Simulation summary

formula & system & method & remark & result \\
\hline
reaction Rh(EtCp)(chd)* → Rh(cyclo[C(CHCH3)CHCHCHCH])(chd)* + H* on Rh(211) & chd: 1,3-cyclohexadiene & harmonic transition-state theory on r2SCAN+rVV10//rev-vdW-DF2 & the same calculation in rev-vdW-DF2 missed its lab check on barriers; an adsorbate's ring lies on the surface, and has nearly left its metal; the slab's lower magnetic state isn't used & log10 of the forward rate constant in s⁻¹ (200 °C) 6.8; log10 of the forward rate constant in s⁻¹ (300 °C) 7.9; log10 of the forward rate constant in s⁻¹ (400 °C) 8.7; log10 of the backward rate constant in s⁻¹ (300 °C, per site at unit coverages) -5.5 \\
the reaction MoH2Cp2* → MoH2(cyclo[CCHCHCHCH])(Cp)* + H* on Mo(110) precovered with 1.7 (Cp) per nm² & 1.75 nm² cell & harmonic transition-state theory on r2SCAN+rVV10//rev-vdW-DF2 & the same calculation in rev-vdW-DF2 missed its lab check on clean surfaces' barriers; an adsorbate's ring lies on the surface, and has nearly left its metal; may be too fast, as any rise to the separated fragments isn't counted & log10 of the forward rate constant in s⁻¹ (200 °C) 3.7; log10 of the forward rate constant in s⁻¹ (300 °C) 5.3; log10 of the forward rate constant in s⁻¹ (400 °C) 6.5 \\